Computed values

| Compound | Space group | Case | Functional | Result | experiment |
|---|---|---|---|---|---|
| orthorhombic Cd4SSe3 | Pmmm | in the unit cell of Sn4SSe3 | GGA-PBEsol | mean NN distance 2.908 Å; average nearest-neighbor distance at the 6-coordinate Cd site 2.946 Å | - |
| ZrRuNiZn | Pmmm | - | r²SCAN | ρ(300 K) 15.1 micro-ohm cm | - |
| hexagonal TlScS2 | P63/mmc | - | HSE06 | theoretical E_g (direct) 2.698 eV | - |
| chalcostibite copper antimony disulphide | Pnma | -1.5% (001) biaxial strain | r²SCAN | theoretical E_g (direct) 1.081 eV | unstrained CuSbS2 (Pnma): smallest direct gap = 1.6 eV (300 K, optical absorption) |